Calculated properties

Task: estimate the DFT (r2SCAN) result for Ir replacing Si in Ta2Si [I4/mcm, No. 140] (sublattice concentration 1/8).
Answer: substitutional energy 0.3 eV

Task: estimate the HISS result for a (010)-oriented surface of Cd3SeTe2 [Cc, No. 9] (film thickness 13.5 Å).
Answer: E_vac − E_VBM 6.1 eV